First-principles data

r²SCAN+U predicts that Ac1 F8 Li2 Pu1 in I-4, No. 82 has a computed smallest direct band-gap energy Eg,dir of 1.96 eV and a bandgap calculated with spin–orbit coupling (SOC) of 1.79 eV.

r²SCAN+rVV10 predicts that Li3 Se8 Sm3 Zr1 in R-3m, No. 166 (remark: 4f levels left out) has a computed smallest direct band-gap energy Eg,dir of 1.36 eV.

HSE06 predicts that stannite-type Cu₂ZnSiSe₄ has a computed smallest direct band-gap energy Eg,dir of 1.57 eV and a bandgap calculated with spin–orbit coupling (SOC) of 1.53 eV. Experimentally, Cu2ZnSiSe4 (wurtz-stannite, Pmn21) has a smallest direct gap of 2.35 eV (300 K) and a band gap of 2.15 eV (indirect, E perpendicular to c, extrapolated to 0 K).

HSE06 predicts that I4 Pu1 Rb1 in C2/m, No. 12 has a computed smallest direct band-gap energy Eg,dir of 2.80 eV.

HSE06 gives C₇H₄BrF₂NO in P2₁2₁2₁, No. 19 a computed smallest direct band-gap energy Eg,dir of 4.92 eV and a bandgap calculated with spin–orbit coupling (SOC) of 4.91 eV.

HSE06 predicts that NH4Fe3(SO4)2(OH)6 in C2 has a computed smallest direct band-gap energy Eg,dir of 3.70 eV.

r²SCAN+rVV10 predicts that Tl2RuCl6 in I4/mmm has a computed smallest direct band-gap energy Eg,dir of 0.42 eV and a bandgap calculated with spin–orbit coupling (SOC) of 0.27 eV.

HSE06 predicts that Ba2Fe2O5 in C2/c has a computed smallest direct band-gap energy Eg,dir of 4.44 eV.

HSE06 predicts that LiCdScBr6 in P-31c has a computed smallest direct band-gap energy Eg,dir of 4.13 eV, a bandgap calculated with spin–orbit coupling (SOC) of 4.01 eV and a computed Eg^dir (with SOC) of 4.01 eV.

HSE06 predicts that Ag1 Ba8 Bi5 in I-4, No. 82 has a computed smallest direct band-gap energy Eg,dir of 1.23 eV, a bandgap calculated with spin–orbit coupling (SOC) of 0.76 eV and a computed Eg^dir (with SOC) of 0.85 eV.

HSE06 gives Cs2 Gd1 La1 S4 in P-3m1, No. 164 a computed smallest direct band-gap energy Eg,dir of 3.19 eV.

HSE06 predicts that Br7 Na2 Rb1 Sn2 in Imm2, No. 44 has a computed smallest direct band-gap energy Eg,dir of 1.57 eV, a bandgap calculated with spin–orbit coupling (SOC) of 1.38 eV and a computed Eg^dir (with SOC) of 1.38 eV.

HSE06 gives ZrBr4 in P2/c a computed smallest direct band-gap energy Eg,dir of 3.83 eV and a bandgap calculated with spin–orbit coupling (SOC) of 3.72 eV.

HSE06 gives C4H12N2O6V2 in P21/c a computed smallest direct band-gap energy Eg,dir of 4.96 eV and a bandgap calculated with spin–orbit coupling (SOC) of 4.92 eV.

HSE06 gives Au1 Ca1 Sc1 Se3 in P2₁/m, No. 11 a computed smallest direct band-gap energy Eg,dir of 0.20 eV, a bandgap calculated with spin–orbit coupling (SOC) of 0.17 eV and a computed Eg^dir (with SOC) of 0.17 eV.

HSE06 predicts that K2Cu2HgCl6 in C2/m has a computed smallest direct band-gap energy Eg,dir of 1.73 eV, a bandgap calculated with spin–orbit coupling (SOC) of 1.72 eV and a computed Eg^dir (with SOC) of 1.72 eV.